DFT-PBE run on trigonal ordered InP0.5Sb0.5 in P3m1, #156 finished: DOS near EF (about ±0.2 eV) = 0.051 states/eV per atom
HSE06@PBE run on wurtzite aluminum nitride(10-10) surface in P63mc, #186, film 10.7 angstroms in thickness finished: IP = 6.5 eV; vs lab value: AlN (P63mc): ionisation energy 9.5 eV (air-exposed epitaxial film, unchanged after sputter and anneal, synchrotron ARUPS)
PBE+D3(BJ) run on rhombohedral bismuth telluride in R-3m, #166, two-dimensional structure, 2-layer finished: average nearest-neighbour interatomic distance = 3.098 Å, separation of the outermost nuclei along the surface normal = 17.73 Å, average interlayer spacing = 10.17 Å
DFT-PBEsol run on orthorhombic NiCoB2 in Amm2, #38, C incorporated on the B sublattice (next to 2 B), 12.5% C-doped (remark: doubtful: the average over energy may be far from the value at the Fermi level itself, and can even change the other way) finished: DOS near EF (about ±0.4 eV) = 0.476 states/eV per atom